DFT results

crystal & case & functional & remark & mixing energy relative to isostructural In$_2$TeSe and Al$_2$TeSe sheets [meV/atom] \\
\hline
AlIn5Te3Se3 & sheet & DFT-LDA & doubtful: it includes the strain energy of another functional's geometry & -6.858 \\
Al$_4$In$_2$Te$_3$Se$_3$ & two-dimensional crystal & PET-MAD-S 1.6 (machine-learned potential) & - & 5.124 \\
Al2In4Te3Se3 & sheet & PBE+D3(BJ) & doubtful: it includes the strain energy of another functional's geometry & 2.080 \\
Al5InTe3Se3 & sheet & r²SCAN & - & 6.668 \\